| compound | space group | system | theory | remark | result | measured |
|---|---|---|---|---|---|---|
| chalcopyrite magnesium silicon nitride | - | - | r2SCAN+rVV10 | - | ρ$_{calc}$ 3.17 g/cm3; formation energy with respect to competing phases 33 meV atom⁻¹; E$_{coh}$ 5.45 eV atom⁻¹ | MgSiN2 (Pna21): density 3.12 g/cm³ (X-ray density, X-ray powder diffraction) |
| orthorhombic HfZr$_{2}$N$_{4}$ | Cmc2$_{1}$, #36 | - | r²SCAN | - | magnetization M 0.0 μB/atom | - |
| Rh4O3 | P-4m2 | - | r²SCAN | the magnetic order is undecided | magnetization M 0.0 μB/atom | - |
| monoclinic Nb$_{3}$V$_{2}$Te$_{4}$ | C2/m, #12 | j: 0.48, double counting: fixed, bands: pbesol, kelvin: 600 | PBEsol+DMFT at 600 K with J = 0.48 eV and a fixed double counting | - | DMFT magnetic-ion character of the band-edge states (lesser of the two edge values, 0 if there is no gap or a broad band defines it) 0.00 % | - |
| rhombohedral Ni$_{4}$Pd(01$\bar{1}$2) | R$\bar{3}$m, #166 | - | r2SCAN+rVV10 | - | WF 4.8 eV | - |
| cubic Rb$_{3}$Y$_{2}$(AsO$_{4}$)$_{3}$ | Ia$\bar{3}$d, #230 | - | r²SCAN | - | ion-clamped dielectric constant (r²SCAN) 3.05 | - |
| tetragonal V$_{3}$AsO$_{8}$ | P$\bar{4}$2$_{1}$m, #113 | - | r2SCAN+U | - | formation energy -2.2 eV atom⁻¹ | - |
| MnFeO2(OH) | Pmmn | - | r2SCAN+U+rVV10 | - | magnetization M 0.0 μB/atom | - |
| tetragonal Zr$_{2}$SnO$_{5}$ | P4/mmm, #123 | - | r2SCAN+rVV10 | - | ρ$_{calc}$ 4.82 g/cm3; formation energy with respect to competing phases 337 meV atom⁻¹; E$_{coh}$ 6.59 eV atom⁻¹ | - |
| triclinic NbSeO$_{4}$ | P$\bar{1}$, #2 | - | r2SCAN+rVV10 | - | ρ$_{calc}$ 4.42 g/cm3; formation energy with respect to competing phases 61 meV atom⁻¹; E$_{coh}$ 5.42 eV atom⁻¹ | - |
| monoclinic Pt$_{2}$Au$_{2}$ZrO$_{5}$ | Pm, #6 | - | r²SCAN | - | magnetization M 0.0 μB/atom | - |
| monoclinic CaTiNb$_{2}$N$_{5}$ | P2$_{1}$/m, #11 | - | r²SCAN | - | ρ$_{calc}$ 5.03 g/cm3; E$_{coh}$ 6.23 eV atom⁻¹; Fermi-level density of states 0.103 per eV per atom | - |
| orthorhombic GaTi$_{2}$SbO$_{8}$(110) | Immm, #71 | - | r²SCAN | - | surface formation energy 1.2 J m⁻² | - |
| trigonal BiCl (bismuth(I) chloride) | P$\bar{3}$m1, #164 | - | r2SCAN+rVV10 | - | mean atomic volume 33 Å³/atom | - |
| Zn2InCrS5 | P3m1 | - | r2SCAN+rVV10 | - | ρ$_{calc}$ 4.28 g/cm3; formation energy with respect to competing phases 55 meV atom⁻¹; E$_{coh}$ 3.70 eV atom⁻¹ | - |
| orthorhombic YbBeCl$_{4}$ | Pnna, #52 | - | HSE | - | formation energy -2.0 eV atom⁻¹ | - |
| hexagonal NiPt | P6$_{3}$/mmc, #194 | - | r²SCAN | - | magnetization M 0.6 μB/atom | NiPt (disordered, Fm-3m): saturation moment per atom 0.25 μB (disordered, vibrating sample magnetometer) |
| trigonal Cr$_{3}$Al$_{2}$Ge(10$\bar{1}$0) | P$\bar{3}$m1, #164 | - | r²SCAN | - | WF 4.3 eV | - |
| Nb3Fe8Zn | P3m1 | - | r²SCAN | the magnetic order is undecided | largest atom-resolved magnetic moment 2.62 μB; magnetization 0.00 T; abs((N_↑ − N_↓)/(N_↑ + N_↓)) at E$_{F}$ 0.00 %; energy of the lowest non-ferromagnetic order relative to the ferromagnetic state -3 meV per magnetic atom | - |
| trigonal CaScIO6 | No. 163 | - | r²SCAN | - | ρ$_{calc}$ 4.27 g/cm3; formation energy with respect to competing phases -34 meV atom⁻¹; E$_{coh}$ 4.79 eV atom⁻¹ | - |
| low-temperature Mn$_{4}$Al$_{11}$(010) | - | - | r²SCAN | - | WF 4.3 eV | - |
| Fe2(SO4)2(OH)2·7H2O | P1 | - | r2SCAN+U+rVV10 | - | magnetization M 0.0 μB/atom | - |
| NaSbN2 | I-42d | - | r²SCAN | - | magnetization M 0.0 μB/atom | - |
| tetragonal ZnGa$_{2}$GeAs$_{4}$ | I$\bar{4}$2m, #121 | - | r²SCAN | - | incompressibility 71 GPa | - |